Al2InP2As in I-4m2, #119, +3% biaxial strain in the (001) plane, other dimensions held by HSE06@PBE → theoretical band gap 2.17 eV